Calculated properties

| formula | symmetry | functional | density of states within about 0.2 eV of the Fermi level [states/eV per atom] |
|---|---|---|---|
| orthorhombic MoNb4N5 | Immm | PBE+SOC | 0.455 |